a calculation of effective masses (r2SCAN on HSE06's structure, without spin-orbit coupling) run on BiAsO3 in P21/c finished: VB1–VB2 splitting at the VBM = 0.35 eV
a calculation of effective masses (r2SCAN on HSE06+D3's structure, without spin-orbit coupling) run on tellurium dioxide in Pbca finished: VB1–VB2 splitting at the VBM = 0.17 eV
a calculation of effective masses (r2SCAN on HSE06's structure, without spin-orbit coupling) run on lutetium stannate in P41212 finished: VB1–VB2 splitting at the VBM = 0.00 eV